First-principles data

BaSr4O5 (space group R-3m) / DFT-HSE06 / formation energy -2.7 eV per atom
MgZr$_{4}$N$_{5}$ (001) surface (space group I4/m, no. 87) / BEEF-vdW, on RPBE's structures / adsorption energy of O by BEEF-vdW -0.73 eV